SiCO4 (space group C2221) by PBEsol => lattice constant a 6.256 angstrom, b 6.258 angstrom, lattice parameter c 6.231 angstrom, D_calc 2.835 g/cm3, mean nearest-neighbour distance 1.427 angstrom, shortest interatomic contact 1.382 angstrom